First-principles data

compound	symmetry	case	theory	N(E) within ~0.2 eV of EF [states/eV per atom]
(100) Ag5Pd surface	Cmmm	8.1 Å film	GGA-PBEsol	0.295